Crystal	Space group	System	Functional	Remark	Site spin magnetisation (Voronoi-cell integration) [electrons]
silicon	-	divacancy (v_Si–v_Si), charge -1, spin 1/2, about Cs symmetry, nucleus: Si with 4 Si at 2.36 to 2.37 Å, 3.9 Å from the atom with the most spin, mean of 2 alike	r2SCAN on HSE06 geometries	the ground state is unsure; may not be the lowest state of this charge; may be spin-contaminated; not the lowest state that a search found	0.027
beta-silicon nitride	P6_3/m	chromium substituting for silicon (Cr_Si), charge +1, spin 1/2, about Cs symmetry, nucleus: Si with 4 N at 1.72 to 1.76 Å, 3.04 Å from the atom with the most spin, mean of 3 alike	r2SCAN on HSE06 geometries	-	0.007
monoclinic hafnium oxide	-	lanthanum substituting for hafnium (La_Hf), charge +2, spin 3/2, about C1 symmetry, nucleus: Hf with 7 O at 2.00 to 2.31 Å, 6.61 Å from the atom with the most spin	PBEsol on HSE06 geometries	a lower, rearranged state exists	-0.009
alpha-quartz SiO2	P3221	interstitial F, charge 0, spin 1/2, about C1 symmetry, nucleus: Si with 1 F at 1.62 Å and 4 O at 1.62 to 2.04 Å, 2.04 Å from the atom with the most spin	PBEsol on HSE06 geometries	-	-0.008
4H-silicon carbide	P6_3mc	iron interstitial (Fe_i), 4H polytype, charge +1, spin 3/2, about C3v symmetry, nucleus: C with 4 Si at 1.86 to 2.01 Å and 1 Fe at 2.09 Å, 2.09 Å from the atom with the most spin, mean of 3 alike	r2SCAN on HSE06 geometries	-	0.049